DFT results

* Mo2RuCu [P4mm]: optB88-vdW theoretical bandgap energy 0.00 eV
* SrNbIr [No. 129], (100)-oriented surface, 11.3 Å film: MS-PBEl theoretical bandgap energy 0.00 eV
* HfAgZn, (100) film, about 8 Å thick (on the ordered crystal's own axes), with Au for the outermost Ag: hybrid DFT (HSE06) theoretical bandgap energy 0.00 eV
* cesium uranium bromide Cs2UBr6 [Fm-3m, cubic], (111) face, 12.7 Å thin film: HISS (remark: doubtful) theoretical bandgap energy 4.41 eV